DFT results

Li<sub>7</sub>VN<sub>4</sub> (lithium nitridovanadate) (space group P4<sub>2</sub>/nmc) / r2SCAN meta-GGA / root-mean-square displacement of lithium along the c axis at 298 K: 0.105 Å / Li RMS displacement ⊥ c at 298 K: 0.108 Å / root-mean-square displacement of vanadium along the c axis at 298 K: 0.057 Å / V RMS displacement ⊥ c at 298 K: 0.058 Å / root-mean-square displacement of nitrogen along the c axis at 298 K: 0.075 Å / N RMS displacement ⊥ c at 298 K: 0.074 Å
CuIn<sub>3</sub>P<sub>2</sub>Te<sub>2</sub> (space group P-4m2), free holes / r²SCAN + spin-orbit coupling (remark: The undoped crystal's own electrons and holes change the coefficient by 10 μV/K or more up to 10¹⁹ per cm³ at 600 K and up to 10¹⁹ at 900 K, and the second set's often at heavier doping and lower temperature too. Those values, of which some even have their sign reversed, hang on the gap, and on giving electrons and holes the same relaxation time. r2SCAN usually makes a gap too narrow. HSE06 gives these bands a gap of 0.66 eV) / Seebeck coefficient at 600 K and a carrier concentration of 1e+18 cm⁻³: -40 μV K⁻¹ / Seebeck coefficient at 600 K and a carrier concentration of 1e+19 cm⁻³: 336 μV K⁻¹ / Seebeck coefficient at 600 K and a carrier concentration of 1e+20 cm⁻³: 212 μV K⁻¹ / Seebeck coefficient at 600 K and a carrier concentration of 1e+21 cm⁻³: 92 μV K⁻¹
CuPt-ordered Ga<sub>0.5</sub>Al<sub>0.5</sub>As / r²SCAN + spin-orbit coupling / undoped a-axis Seebeck coefficient at 900 K: -450 μV K⁻¹ / c-axis Seebeck coefficient α<sub>c</sub> (undoped, T = 900 K): -315 μV K⁻¹
Bi<sub>2</sub>TeO<sub>6</sub> (space group Cmce) / r2SCAN meta-GGA / bulk modulus: 116 GPa
Zr<sub>3</sub>SnO<sub>8</sub> (space group I-42m) / r2SCAN meta-GGA / energy above the hull (EAH): 54 meV per atom / atomisation energy per atom: 6.81 eV atom⁻¹ / mass density: 6.32 g/cm³ / DFT+SOC formation energy: -3.218 eV atom⁻¹
SrBr<sub>2</sub> (strontium bromide) (space group Pnma), temp. 300 K / r²SCAN+rVV10 / lattice thermal conductivity κ<sub>L</sub>: 1.6 W/m·K / isotopically pure lattice thermal conductivity: 1.6 W/m·K / lattice thermal conductivity at a grain size of 100 nm: 1.2 W/m·K / lattice thermal diffusivity (D<sub>lat</sub>): 1.3 mm²/s / constant-volume heat capacity: 1.19 MJ/(m³ K) / anharmonic phonon line width in % of frequency (heat-capacity-weighted average): 2.7
InGaSnO5 (space group P2/m), holes / r²SCAN + spin-orbit coupling (remark: The holes are so heavy that they may hop rather than move in bands, which the calculation assumes) / Seebeck coefficient at 900 K and a carrier concentration of 1e+18 cm⁻³: 873 μV K⁻¹ / Seebeck coefficient at 900 K and a carrier concentration of 1e+19 cm⁻³: 675 μV K⁻¹ / Seebeck coefficient at 900 K and a carrier concentration of 1e+20 cm⁻³: 476 μV K⁻¹ / Seebeck coefficient at 900 K and a carrier concentration of 1e+21 cm⁻³: 278 μV K⁻¹
Ca<sub>3</sub>NF<sub>3</sub> (space group Pm-3m) / r2SCAN meta-GGA / one-dimensional rms displacement of Ca atoms at 298 K: 0.081 Å / one-dimensional rms displacement of N atoms at 298 K: 0.074 Å / one-dimensional rms displacement of F atoms at 298 K: 0.110 Å